Calculated properties

When the product complex for the gas-phase silylation reaction Ta(CH₃O)₅ + SiH₄ → Ta(CH₃O)₄(SiH₃) + CH₃OH (singlet spin state) is calculated with ωB97X-D3(BJ), the H-O distance (bond that the reaction forms) is 0.97 Å and the H-O Mayer bond order (bond that the reaction forms) is 0.91.
When the transition state of the gas-phase silylation Ir(acac)(cod) + SiHCl3 → Ir(SiCl3)(cod) + Hacac (singlet path, step 2 of 2; Hacac: acetylacetone (enol), acac: acetylacetonate, cod: 1,5-cyclooctadiene) is calculated with ωB97X-D3(BJ), the H-O distance (bond that the reaction forms) is 1.72 Å and the H-O Mayer bond order (bond that the reaction forms) is 0.04.
We ran ωB97X-D3(BJ) on the transition state of the gas-phase silylation Cu(dmap)2 + SiHCl3 → Cu(SiCl3)(dmap) + Hdmap (doublet path, step 1 of 2; Hdmap: 1-dimethylamino-2-propanol, dmap: 1-dimethylamino-2-propoxide) and found that its H-O distance (bond that the reaction forms) is 1.28 Å and its H-O Mayer bond order (bond that the reaction forms) is 0.31.
When the transition state of the gas-phase protolysis Al(CH3CH(CH3)O)(CH3)2 + CH3CH2OH → Al(CH3CH2O)(CH3)2 + CH3CH(CH3)OH (S = 0 pathway) is calculated with ωB97X-D3(BJ), the H-O distance (forming bond) is 1.23 Å and the H-O Mayer bond order (forming bond) is 0.45.
We ran ωB97X-D3(BJ) on the gas-phase protolysis Cu(P(CH3)3)(acac) + HCOOH → Cu(P(CH3)3)(HCOO) + Hacac (Hacac: acetylacetone (enol), acac: acetylacetonate) and found that its H-O distance (new bond in the second product) is 1.01 Å and its H-O Mayer bond order (new bond in the second product) is 0.86.
When the reactant complex of the gas-phase protolysis Cu(dmap)2 + CH3CH(CH3)OH → Cu(CH3CH(CH3)O)(dmap) + Hdmap (doublet; Hdmap: 1-dimethylamino-2-propanol, dmap: 1-dimethylamino-2-propoxide) is calculated with ωB97X-D3(BJ), the H-O distance (bond that the reaction forms) is 1.69 Å and the H-O Mayer bond order (bond that the reaction forms) is 0.11.